Simulation summary

We ran DFT (r2SCAN) on the (101) facet of tetragonal Hf4IrAs (hafnium iridium arsenide) (space group P4/mcc, tetragonal) (6.3 Å thick film) and found that its E_surf is 1.86 J/m².
When the (11-20) surface of CrNbCN (space group R3m) (6.1 Å film) is calculated with DFT-PBEsol, the E_surf is 2.64 J/m².
We ran DFT (r2SCAN) on the (100) facet of tetragonal BaCuSe2 (barium copper selenide) (space group P4/nmm, tetragonal) (9.1 Å thick film) and found that its E_surf is 0.55 J/m².
We ran hybrid DFT (HSE06) on the (010) facet of monoclinic NbVSb4 (niobium vanadium antimonide) (space group Cm, monoclinic) (7.2 Å thick film) (remark: doubtful: it includes the strain energy of another functional's geometry) and found that its E_surf is 1.32 J/m².
When the (100) facet of monoclinic Mo2Sb3 (molybdenum antimonide) (space group C2/m, monoclinic) (11.8 Å thick film) is calculated with DFT-PBEsol, the E_surf is 0.73 J/m².
When the (101) facet of tetragonal Y5PtAu4 intermetallic (space group P4/mmm, tetragonal) (13.9 Å thick film) is calculated with HSE12s (remark: doubtful: it includes the strain energy of another functional's geometry), the E_surf is 1.25 J/m².
We ran DFT-PBEsol on the (110) facet of cubic Mg2NbIr intermetallic (space group F-43m, cubic) (4.5 Å thick film) and found that its E_surf is 1.49 J/m².
When tetragonal HgGeSb2(110) surface (space group I-42d, tetragonal) (4.5 Å thick film) is calculated with DFT (r2SCAN), the E_surf is 0.34 J/m².
When the (100) surface of Zn5S2Te3 (space group I-4m2) (4.1 Å film) is calculated with HSE12s (remark: doubtful: it includes the strain energy of another functional's geometry), the E_surf is 0.25 J/m².
When the (001) facet of orthorhombic Rh4Pd intermetallic (space group Immm, orthorhombic) (13.5 Å thick film) is calculated with DFT (r2SCAN), the E_surf is 2.60 J/m².
When the (110) facet of tetragonal Zr4PtCu intermetallic (space group P4/mmm, tetragonal) (7.0 Å thick film) is calculated with DFT-PBEsol, the E_surf is 1.90 J/m².
When the (110) facet of tetragonal Nb4VIr5 intermetallic (space group P4/mmm, tetragonal) (4.0 Å thick film) is calculated with r2SCAN+SOC, the E_surf is 2.82 J/m².